RuMnCaSi₂ in I4̄m2, tetragonal by DFT-r2SCAN -> a 4.006 Å, c-axis length 10.42 Å
CuCo₃LaC in P6/mmm, hexagonal, B_C center, 1 in 6 by DFT-r2SCAN -> a 5.108 Å, c-axis length 6.684 Å, average bond length at the dopant site (6 nearest neighbors) 1.998 Å, atomic volume change ΔΩ/Ω_0 0.451 %
Nb₂Ti₃C₄ in C2/m, monoclinic, B_C center (next to 1 Nb and 5 Ti), 1 in 12 by DFT-r2SCAN -> a 10.26 Å, length of lattice vector b 3.122 Å, c-axis length 7.561 Å, average bond length at the dopant site (6 nearest neighbors) 2.208 Å, atomic volume change ΔΩ/Ω_0 0.932 %
CsAsH2 in Cm by DFT-PBEsol -> a 7.906 Å, length of lattice vector b 5.939 Å, c-axis length 4.293 Å
GdVO4 in I41/amd, Pb substituting for V, 1 in 6 by DFT-PBEsol -> a 7.201 Å, c-axis length 6.441 Å, average bond length at the dopant site (4 nearest neighbors) 2.019 Å, atomic volume change ΔΩ/Ω_0 2.764 %
Tl₂GeSe₃ in P1̄, triclinic, B_Ge center, 1 in 6 by DFT-r2SCAN -> a 6.890 Å, length of lattice vector b 6.961 Å, c-axis length 8.782 Å, average bond length at the dopant site (4 nearest neighbors) 2.091 Å, atomic volume change ΔΩ/Ω_0 -3.365 %
PtU₂C₂ in I4/mmm, tetragonal, La_U center, 1 in 10 by DFT-PBEsol -> a 3.501 Å, c-axis length 12.43 Å, average bond length at the dopant site (5 nearest neighbors) 2.636 Å, atomic volume change ΔΩ/Ω_0 1.628 %
ordered GaP₀.₅As₀.₅ in Pm, monoclinic, Se_P center (site 2 of 4), 12.5% Se by DFT-r2SCAN -> a 6.848 Å, length of lattice vector b 3.969 Å, c-axis length 13.08 Å, average bond length at the dopant site (4 nearest neighbors) 2.549 Å, atomic volume change ΔΩ/Ω_0 1.969 %
Ti3Pd2Al2 in R-3m by DFT-r2SCAN -> a 4.431 Å, c-axis length 19.46 Å
cubic perovskite NbBaO₃, Hf_Nb center, 1 in 8 by DFT-r2SCAN -> a 4.109 Å, average bond length at the dopant site (6 nearest neighbors) 2.075 Å, atomic volume change ΔΩ/Ω_0 0.697 %
AgMg₂O₆I in R3, rhombohedral by DFT-r2SCAN -> a 5.304 Å, c-axis length 14.52 Å
Si2CGe in C2/m by DFT-PBEsol -> a 11.63 Å, length of lattice vector b 3.505 Å, c-axis length 6.299 Å, D_calc 3.699 g/cm^3, mean NN distance 1.962 Å, β (conventional cell) 99.94 degrees
Pb2CdSnTe4 in P4/mmm by DFT-r2SCAN -> a 4.527 Å, c-axis length 12.75 Å, D_calc 7.348 g/cm^3, mean NN distance 3.143 Å, mean separation ⟨d⟩ between cadmium and its 6 closest neighbors 3.169 Å
Sn₃InAu₄Sr₂ in C222, orthorhombic by DFT-r2SCAN -> a 6.587 Å, length of lattice vector b 6.596 Å, c-axis length 11.47 Å
HgCd₂S₃ in P6₃mc, hexagonal, Ga_Cd center (site 2 of 2), 1 in 12 by DFT-r2SCAN -> a 4.181 Å, c-axis length 20.24 Å, average bond length at the dopant site (4 nearest neighbors) 2.332 Å, atomic volume change ΔΩ/Ω_0 -0.278 %
W₃NbS₂Se₆ in Imm2, orthorhombic by r2SCAN+rVV10 -> a 3.311 Å, length of lattice vector b 25.68 Å, c-axis length 5.736 Å
Fe₃O₄ in Amm2, orthorhombic, Re_Fe center (site 1 of 2), 1 in 18 by DFT-r2SCAN -> a 9.892 Å, length of lattice vector b 2.791 Å, c-axis length 9.872 Å, average bond length at the dopant site (6 nearest neighbors) 2.033 Å, atomic volume change ΔΩ/Ω_0 1.271 %
SnS in Cmc2₁, orthorhombic by r2SCAN+rVV10 -> a 3.982 Å, length of lattice vector b 11.47 Å, c-axis length 4.321 Å, D_calc 5.073 g/cm^3, mean NN distance 2.608 Å, mean separation ⟨d⟩ between sulfur and its 3 closest neighbors 2.643 Å; vs experimental value: SnS (Pnma): density 5.08 g/cm³ (288 to 298 K)
Ba3Cr2O8 in R-3m, Ca substituting for Ba (10-fold site), 1 in 6 by DFT-PBEsol -> a 5.644 Å, c-axis length 20.88 Å, average bond length at the dopant site (10 nearest neighbors) 2.763 Å, atomic volume change ΔΩ/Ω_0 -3.045 %
Al₆GaBN₈ in F4̄3m, cubic by DFT-r2SCAN -> a 8.610 Å
ZrSe in P4/nmm, tetragonal by DFT-r2SCAN -> a 3.653 Å, c-axis length 6.259 Å, D_calc 6.768 g/cm^3, mean NN distance 2.744 Å, mean separation ⟨d⟩ between selenium and its 6 closest neighbors 2.872 Å
V3Al in Pm-3n, Ag substituting for Al, 25% Ag by DFT-PBEsol -> a 4.763 Å, average bond length at the dopant site (12 nearest neighbors) 2.734 Å, atomic volume change ΔΩ/Ω_0 0.725 %
Sb₃AsTe₃ in C2/m, monoclinic by r2SCAN+D3(BJ) -> a 7.284 Å, length of lattice vector b 4.205 Å, c-axis length 27.94 Å
GaIn₄Ag₃Ba₂ in P4̄m2, tetragonal by DFT-r2SCAN -> a 4.796 Å, c-axis length 11.64 Å